DFT results

Rb4Mo14N21 (P-6)
functional: PBEsol
formation energy per atom: -0.55 eV atom⁻¹

MgHf2ZnAl8 (Pmmm)
functional: r2SCAN
formation energy per atom: -0.26 eV atom⁻¹

LaInAsN (P63mc)
functional: HSE06
formation energy per atom: -0.94 eV atom⁻¹

CaPdGe3 (Pm-3n)
functional: PBEsol
formation energy per atom: -0.52 eV atom⁻¹

orthorhombic magnesium tungsten nitride (Mg3WN4) (Pnma, #62)
functional: r2SCAN
formation energy per atom: -1.05 eV atom⁻¹

NaLiSc2Hf4S12 (Cm)
functional: r2SCAN
formation energy per atom: -1.89 eV atom⁻¹

monoclinic lithium lutetium oxide (Li10Lu10O19) (P21/m, #11)
functional: r2SCAN
formation energy per atom: -3.08 eV atom⁻¹

trigonal BiKO6Te (P312, #149)
functional: r2SCAN
formation energy per atom: -1.21 eV atom⁻¹

trigonal iridium zinc boride (Ir28Zn28B) (P3, #143)
functional: r2SCAN
formation energy per atom: -0.20 eV atom⁻¹

rhombohedral copper arsenide (Cu5As2) (R-3m, #166)
functional: r2SCAN
formation energy per atom: 0.08 eV atom⁻¹

Ga5Al3GeO14 (Cm)
functional: r2SCAN
formation energy per atom: -2.45 eV atom⁻¹

hexagonal barium platinum antimonide (BaPtSb) (P63/mmc, #194)
functional: r2SCAN
formation energy per atom: -1.09 eV atom⁻¹

CaTi2O5 (Pmmn)
functional: r2SCAN
formation energy per atom: -3.38 eV atom⁻¹

triclinic barium tantalum nitride (Ba4TaN4) (P-1, #2)
functional: r2SCAN
formation energy per atom: -1.07 eV atom⁻¹

trigonal barium magnesium boride (BaMg30B42) (P3, #143)
functional: r2SCAN
formation energy per atom: -0.14 eV atom⁻¹

cubic AsSe3Y3 (Pm-3m, #221)
functional: r2SCAN
formation energy per atom: -2.00 eV atom⁻¹

tetragonal AlB4Ba2ClO9 (P42nm, #102)
functional: r2SCAN
formation energy per atom: -2.94 eV atom⁻¹

orthorhombic CoSbSe (Pmn21, #31)
functional: r2SCAN+D3
formation energy per atom: -0.33 eV atom⁻¹

hexagonal Ta-Rh compound Ta4Rh3 (P6/mmm, #191)
functional: r2SCAN
formation energy per atom: -0.41 eV atom⁻¹

orthorhombic neodymium telluride (Nd2Te5) (Cmcm, #63)
functional: r2SCAN+rVV10
formation energy per atom: -1.31 eV atom⁻¹

tetragonal barium copper oxide (BaCu2O4) (I41/a, #88)
functional: HSE06
formation energy per atom: -1.15 eV atom⁻¹

tetragonal O5SbV (P41212, #92)
functional: r2SCAN+U
formation energy per atom: -1.95 eV atom⁻¹

triclinic FGdO15Zr7 (P1, #1)
functional: r2SCAN
formation energy per atom: -3.75 eV atom⁻¹

M-type HoO4Ta
functional: r2SCAN
formation energy per atom: -3.59 eV atom⁻¹